First-principles data

transition-state theory on HSE06-D3(BJ)//r²SCAN+rVV10 with a CCSD(T) cluster correction run on amorphous SiO2 with a surface OH density of 4.1 nm⁻², reaction (O)2SiHCl* + H2O → (O)2SiH(OH)* + HCl (co-reactant's ligand exchange; following O-H* + SiHCl3 → O-SiHCl2* + HCl and then O-H* + O-SiHCl2* → (O)2SiHCl* + HCl; the grafted Si is bonded to two O of the surface), slab area 1.45 nm² per cell (remark: r2SCAN+rVV10 missed its lab check on barriers; one patch of a glass that a learned potential made; the saddle may be that of another motion) finished: log10 of the rate constant of crossing the barrier in s⁻¹ (from the adsorbed state, 300 °C) = 2.3, log10 of the rate constant of crossing the barrier in s⁻¹ (from the adsorbed state, 400 °C) = 3.4